{"compound": "silicon-I", "system": "N(Si)–Te(Si) center, most stable geometry for each charge state", "method": "r²SCAN", "relaxation volume (charge state +1, electron reservoir at the VBM) [Å3]": -9.0, "charge-state +1 relaxation volume, Fermi level pinned to the conduction band edge [Å3]": -11.8, "change in formation energy per unit tensile biaxial strain in the (001) plane for charge state +1 with the Fermi level at the valence band maximum [meV/%]": 69, "strain sensitivity of the defect formation energy under [110] uniaxial tensile stress, signed minimum over orientations (q = +1, Fermi level at VBM) [meV/%]": -45, "maximum strain derivative of the defect formation energy over orientations, uniaxial tension along [110], charge state +1, Fermi level at the VBM [meV/%]": 110}
{"compound": "monoclinic hafnium oxide", "system": "Lu(Hf)–Li(i) center, most stable geometry for each charge state", "method": "DD-r²SCAN", "remark": "not checked against measurements", "relaxation volume of the defect with charge 0 [Å3]": 7.3, "dE_f/dε for biaxial strain in the (001) plane, tension positive, q = 0 [meV/%]": -137, "slope of defect formation energy vs. axial tensile strain, uniaxial stress in the [100] direction, q = 0 [meV/%]": -70}